Calculated properties

amorphous Ga-Zn-O with Ga:Zn = 2:1, O atom (bonded to 2 Ga and 1 Zn; 2.51 Å from the defect) at an O vacancy (charge 0; the missing O was bonded to 3 Ga; nearest metals Ga at 1.6 Å, Ga at 1.7 Å, Ga at 2.4 Å, Ga at 2.8 Å and Zn at 3.1 Å) / HSE06 on r2SCAN geometries (remark: such values missed their lab check; a learned potential made the glass; includes a lasting rearrangement of the glass) / quadrupole coupling C_Q of ¹⁷O 5.83 MHz
otherwise hydrogen-covered 4H-SiC(11-20), reaction Cl* → Cl(g) (desorption of a radical) at a surface Si atom, next to an H-covered C atom, in-plane cell area 1.07 nm² / r2SCAN+rVV10 / length of the Si-Cl bond before it breaks 2.10 Å